{"formula": "CrMn2Co3B3", "sg": "Pmma", "case": "(201) slab", "xc": "DFT-r2SCAN", "vacuum work function [eV]": 4.20}
{"formula": "ZrWN2", "sg": "Pnma", "case": "(112) slab", "xc": "DFT-r2SCAN", "vacuum work function [eV]": 4.07}
{"formula": "Ti2CuBe3", "sg": "P6_3/mmc", "case": "(11-22) slab", "xc": "DFT-r2SCAN", "vacuum work function [eV]": 4.15}
{"formula": "W5Si3", "sg": "I4/mcm", "case": "(211) surface", "xc": "DFT-r2SCAN", "vacuum work function [eV]": 4.59}
{"formula": "full-Heusler ScPd2Pb", "case": "(110) slab", "xc": "DFT-r2SCAN", "vacuum work function [eV]": 4.04}
{"formula": "BiInSe2", "sg": "R-3m", "case": "(10-17) slab", "xc": "r2SCAN+rVV10", "vacuum work function [eV]": 4.13}
{"formula": "Ba2LaRuNb4O15", "sg": "P4/mbm", "case": "(110) surface", "xc": "DFT-r2SCAN", "vacuum work function [eV]": 2.66}
{"formula": "HfTi2Co4Sn2Sb", "sg": "Imm2", "case": "(010) surface", "xc": "DFT-PBEsol", "vacuum work function [eV]": 4.15}
{"formula": "Y2FeRu", "sg": "I4/mmm", "case": "(211) slab", "xc": "DFT-r2SCAN", "vacuum work function [eV]": 3.17}
{"formula": "CrTe", "sg": "F-43m", "case": "(110) slab", "xc": "DFT-r2SCAN", "vacuum work function [eV]": 5.01}
{"formula": "Mn4Rh2AlGe", "sg": "I4mm", "case": "(100) slab", "xc": "DFT-r2SCAN", "vacuum work function [eV]": 4.58}
{"formula": "CrB2C2", "sg": "Pnnm", "case": "(010) slab", "xc": "DFT-r2SCAN", "vacuum work function [eV]": 4.41}
{"formula": "CaMgAg2Bi2", "sg": "P2_1/m", "case": "(111) slab", "xc": "r2SCAN+rVV10", "vacuum work function [eV]": 3.80}
{"formula": "CaMg8Tc(CN2)10", "sg": "P-3m1", "case": "(01-12) surface", "xc": "DFT-r2SCAN", "vacuum work function [eV]": 4.08}
{"formula": "Pt3AlO2", "sg": "P-3m1", "case": "(10-12) slab", "xc": "DFT-r2SCAN", "vacuum work function [eV]": 5.31}
{"formula": "TiW2Fe", "sg": "Fm-3m", "case": "(331) slab", "xc": "DFT-r2SCAN", "vacuum work function [eV]": 4.22}